Computed values

formula, symmetry, functional, result
Mn3F7, Cc, r2SCAN+U, magnetic moment 0.00 μB per atom
Br6 Rb2 Th1, "P21/c, #14", r2SCAN+rVV10, calculated least direct gap 4.58 eV
Cl1 Ga1 O1, "Pnnm, #58", DFT-HSE06, calculated least direct gap 3.35 eV
KNaMn2O4, P21/m, r2SCAN+U+rVV10, largest atomic moment 3.32 μB; magnetisation 0.00 T; lead of parallel spins over the best other order -64.2 meV per magnetic atom